CCSD(T)//ωB97X-D3(BJ) predicts that gaseous FeBr2(CO)2 (name: dibromodicarbonyliron) (remark: not checked against measurements; spin-contaminated) has a vertical electron affinity of 1.86 eV, an adiabatic electron affinity of 2.69 eV and an anion vertical detachment energy of 3.11 eV.